ordered CuCl0.25I0.75 [Cm], +3.6% shear strain between [001] and [010] / PBE / effective mass of electrons: 0.16 mₑ
wurtzite SiC / PBEsol / static relative permittivity: 10.6 [experiment: SiC (α, wurtzite type, P63mc): static permittivity 10.2]
GaB3N2P2 [Pmm2], at 2 GPa / optB86b-vdW / effective mass of electrons: 0.48 mₑ
CdMnSSe [R3m] / PET-OMat-S (machine-learned potential) (remark: not the ground state) / formation energy: -0.45 eV per atom